Computed values

r2SCAN meta-GGA run on Cu3Al4 [C2/m] (remark: doubtful: it includes the strain energy of another functional's geometry) finished: energy of formation = -0.10 eV per atom
DFT-LDA run on LiYZr2O6 [Amm2] finished: hole mass (harmonic mean over directions) = 1.711 m_e